Simulation summary

## monoclinic Bi2Pd4Ca3 [C2/m, no. 12], (110) surface plane, 8.4 Å film
DFT (PBEsol) results
density of states within about 0.2 eV of the Fermi level: 0.508 states/eV per atom